Simulation summary

formula	symmetry	theory	density of states within about 0.2 eV of the Fermi energy [states/eV per atom]	spin polarization near the Fermi level [%]	largest atomic spin magnetic moment [μ_B]
RhCo5	C2/m	DFT-LDA	1.460	-30.89	1.682